DFT results

Zn3Be3S5Se in P3m1, -1% biaxial strain in the (0001) plane
functional: DFT-r2SCAN
volume: 17 Å3/atom